At the r2SCAN level, tetragonal BaPtIn6 [P4/mmm] shows a 5p orbital population per In atom (occupied states) of 2.2 and a centroid of the occupied In 5p PDOS (EF = 0) of -3.13 eV.
According to r2SCAN, tetragonal LaZn2Al2 [I4/mmm] has a 3p orbital population per Al atom (occupied states) of 2.7 and a centroid of the occupied Al 3p PDOS (EF = 0) of -2.55 eV.